Computed values

HSE06, on the structure from r²SCAN+U gives La2Gd2Cu2TiO10 (P21/c) an electronic permittivity of 4.88.
r²SCAN, from the optical spectrum gives Sc4TaN5 (I4/m) a plasma energy of the free electrons of 5.18 eV.
HSE gives K2CaSi4 (Pmmn) a calculated least direct gap of 2.22 eV, a density of 1.89 g/cm³ and an energy above competing phases of 77 meV/atom.
r²SCAN+rVV10 predicts that Se8S (P2/c) has a density of 4.42 g/cm³, an energy above competing phases of 32 meV/atom and a cohesive energy of 2.71 eV/atom.
HSE gives ZnGa2GeP4 (I-42m) (temperature: 300) a lattice thermal conductivity along c at 300 K by the Boltzmann equation in HSE06 of 56.52 W/(m K).
r²SCAN predicts that the (0 1 -1) facet of LaLu(BO3)2 (P-1) has a surface energy of 0.74 J/m².
r²SCAN+rVV10 gives In4O6F (P-43m) a formation energy of -1.60 eV per atom.
Boltzmann equation in the hybrid HSE06 predicts that Mo2O3 (P-31c) (temperature: 300) (remark: relaxed again to an a axis 8% shorter than its try's) has a mean width of the phonons, as a share of their frequency, in HSE06 at 300 K of 1.6 % and a share of the lattice thermal conductivity that is tunnelling between modes at 300 K by the Boltzmann equation in HSE06 of 7.44 %.
r²SCAN predicts that SnSbSe3 (P-3m1) has a shear modulus of 13 GPa and a Young's modulus of 34 GPa.
r²SCAN, Reuss's bound at 300 K gives YTh4N5 (R-3m) a Reuss bulk modulus at 300 K by r2SCAN of 173.8 GPa.
Boltzmann equation in r²SCAN predicts that NaBiTeSe (R3m) (temperature: 300) has a mean lattice thermal conductivity at 300 K by the Boltzmann equation in r2SCAN of 1.01 W/(m K), a lattice thermal conductivity in its worst direction at 300 K by the Boltzmann equation in r2SCAN of 0.61 W/(m K), a ratio of the best direction's lattice thermal conductivity to the worst's at 300 K by the Boltzmann equation in r2SCAN of 2.00, a mean width of the phonons, as a share of their frequency, at 300 K by the Boltzmann equation in r2SCAN of 7.10 % and a share of the lattice thermal conductivity that is tunnelling between modes at 300 K by the Boltzmann equation in r2SCAN of 18.54 %.
r²SCAN+rVV10 gives CsMg2BiSe (Cmcm) a formation energy of -0.99 eV per atom.
r²SCAN gives BeB2CN4 (I-4) a density of 3.43 g/cm³, an energy above competing phases of 140 meV/atom and a cohesive energy of 6.22 eV/atom.
Boltzmann equation in r²SCAN+U predicts that NiCr2O7 (Cmcm) (temperature: 300) (remark: without scattering by spins) has a mean lattice thermal conductivity in r2SCAN+U at 300 K of 1.42 W/(m K), a lattice thermal conductivity in its worst direction at 300 K by the Boltzmann equation in r2SCAN+U of 1.13 W/(m K) and a ratio of the best direction's lattice thermal conductivity to the worst's at 300 K by the Boltzmann equation in r2SCAN+U of 1.73.
HSE gives Cu5AgAl6Si11P20Se4 (P1) a formation energy of -0.42 eV per atom.
HSE gives Cu4B9Se9 (P-1) a calculated least direct gap of 2.39 eV.
r²SCAN+rVV10 predicts that Ga3AlAs4 (P3m1) has a density of 4.93 g/cm³, an energy above competing phases of 12 meV/atom and a cohesive energy of 3.61 eV/atom.
r²SCAN gives Os2HfSi (Fm-3m) a bulk modulus of 273 GPa.
r²SCAN gives TlGdTi2O6 (Pmn21) (remark: the magnetic order is undecided) a magnetic moment of 0.70 μB per atom.
DD-r²SCANH gives LiBO2 (I-42d) an excess of the least direct gap over the band gap by DD-r2SCANH of 0.05 eV.
r²SCAN gives Tl3VO4 (Imm2) a formation energy of -1.68 eV per atom.
r²SCAN+U predicts that Mg4VO5 (R-3m) (temperature: 300) (remark: without scattering by spins) has a mean lattice thermal conductivity with one isotope of each element at 300 K by the Boltzmann equation in r2SCAN+U of 28.26 W/(m K).
r²SCAN+U gives CrTaO4 (P2/m) a density of 7.07 g/cm³.
r²SCAN+rVV10 gives Sr2LaY2Se4I2 (P-3m1) a width of the clear window above the lowest plasmon of 0.00 eV, a width of the hyperbolic range of photon energy of 0.59 eV, a chroma C* of 16, a lightness L* of 38, a redness a* of 13 and a yellowness b* of 10.
r²SCAN gives PrAu2Al3 (P6/mmm) a density of 8.81 g/cm³, an energy above competing phases of 44 meV/atom and a states at Fermi level of 0.27 per eV per atom.
r²SCAN predicts that NbCoSn (F-43m) has a shear modulus of 86 GPa and a Young's modulus of 220 GPa.
r²SCAN gives Be3MnS4 (I-42m) a density of 2.71 g/cm³, an energy above competing phases of 61 meV/atom and a cohesive energy of 4.44 eV/atom.
r²SCAN predicts that the (1 1 1) facet of LiPd2Ga (P4/mmm) has a work function of 4.28 eV.
HSE predicts that LiAlSi3As4 (Pmc21) has a calculated least direct gap of 1.15 eV.
anisotropic Eliashberg theory in r²SCAN predicts that Zr3Ru2CuIn3 (P-62m) has a superconducting temperature by anisotropic Eliashberg theory in r2SCAN of 1.0 K.
HSE06+D3 predicts that BeSiS3 (Cmc21) has a calculated least direct gap of 2.61 eV, a density of 2.56 g/cm³ and an energy above competing phases of 137 meV/atom.
r²SCAN gives MgZn2NF3 (P4/mmm) a magnetic moment of 0.00 μB per atom.